Calculated properties

In-Ga-Zn oxide (amorphous, 10:1:1 metal atomic ratio), O atom (bonded to 4 In; 3.04 Å from the defect) at an O vacancy holding one H (charge -1; as H on metal; the missing O was bonded to 3 In; nearest metals In at 1.8 Å, In at 2.2 Å, In at 2.2 Å, In at 2.9 Å and In at 3.6 Å) by DFT (r2SCAN) (remark: not checked against measurements; a learned potential made the glass; it may ionize in a larger cell; metals trap two of the electrons, and in HSE06 such forms are almost never as stable as charge +1; without the cell's charged background, about 0.2 eV higher per unit of positive charge; with the core hole its sign may differ) -> initial-state contribution to the O 1s binding energy shift from the average over O atoms in the defect-free film -0.18 eV, initial-state O 1s core-level shift (CLS) from the same atom's binding energy in the pristine structure 0.02 eV